crystal; system; method; remark; quadrupole coupling C_Q of ¹⁷O [MHz]
amorphous form of InGaZnO4; "O atom (bonded to 2 Ga and 1 Zn; 3.20 Å from the defect) at an O vacancy with one H 2.2 Å away (charge -1; as H on metal; the missing O was bonded to 1 Ga and 2 Zn; the metals nearest to the vacant site are Zn at 1.6 Å, Ga at 1.7 Å, Zn at 1.7 Å, Zn at 2.7 Å and Zn at 3.3 Å)"; HSE06 on r2SCAN geometries; "such values missed their lab check; a learned potential made the glass; it may ionize in a larger cell; metals trap two of the electrons, and in HSE06 such forms are almost never as stable as charge +1"; 5.23
In-Ga-Zn oxide (amorphous, 4:1:1 metal atomic ratio); "O atom (bonded to 3 In and 1 Zn; 2.77 Å from the defect) at an O vacancy holding two H (charge +2; as one H on metal and a hydroxyl; the missing O was bonded to 3 In and 1 Zn; nearest metals In at 2.1 Å, In at 2.3 Å, Zn at 2.3 Å, In at 2.6 Å and Ga at 3.3 Å)"; LAK on r2SCAN geometries; "such values missed their lab check; a learned potential made the glass"; 2.10